r²SCAN ΔSCF gives a Zn atom (neighbours O at 1.91, 2.01, 2.10 and 2.11 Å; nearest metal Ga at 3.14 Å) in amorphous gallium zinc oxide with an atomic Ga:Zn ratio of 1:1 (pristine, quenched model 6) (remark: not checked against measurements; a learned potential made the glass) a ΔBE(Zn 2p) relative to the Zn mean in the defect-free film of 0.31 eV.

r²SCAN ΔSCF predicts that a Zn atom (neighbours O at 1.87, 1.98, 1.99 and 2.22 Å; nearest metal Zn at 2.72 Å; 3.55 Å from the defect) at interstitial H (charge +1; as a hydroxyl; nearest metals Zn at 2.4 Å, Zn at 2.5 Å, Zn at 2.6 Å, Zn at 3.2 Å and Zn at 3.2 Å) in amorphous gallium zinc oxide with an atomic Ga:Zn ratio of 1:2 (remark: not checked against measurements; a learned potential made the glass; without the cell's charged background, about 0.2 eV higher per unit of positive charge) has a ΔBE(Zn 2p) relative to the Zn mean in the defect-free film of 0.60 eV.

LAK ΔSCF on r²SCAN geometries gives a Zn atom (neighbours O at 1.96, 2.04, 2.10 and 2.30 Å; H at 1.68 Å; nearest metal Zn at 2.67 Å; 1.68 Å from the defect) at interstitial H (charge -1; as H on metal; nearest metals Zn at 1.7 Å, Zn at 1.8 Å, Zn at 2.8 Å, Zn at 3.3 Å and Zn at 3.4 Å) in amorphous gallium zinc oxide with an atomic Ga:Zn ratio of 1:5 (remark: not checked against measurements; a learned potential made the glass; usually not the lowest form at this charge; without the cell's charged background, about 0.2 eV higher per unit of positive charge) a ΔBE(Zn 2p) relative to the Zn mean in the defect-free film of -0.32 eV.

r²SCAN ΔSCF gives a Zn atom (neighbours O at 1.87, 1.87 and 1.93 Å; nearest metal In at 3.04 Å; 2.4 Å from the defect) at an O vacancy (charge +2; the missing O was bonded to 2 In and 2 Zn; nearest metals Zn at 2.4 Å, In at 2.5 Å, Zn at 2.7 Å, In at 2.8 Å and Zn at 2.9 Å) in amorphous indium zinc oxide with an atomic In:Zn ratio of 1:1 (remark: not checked against measurements; a learned potential made the glass; without the cell's charged background, about 0.2 eV higher per unit of positive charge) a ΔBE(Zn 2p) relative to the Zn mean in the defect-free film of 0.94 eV.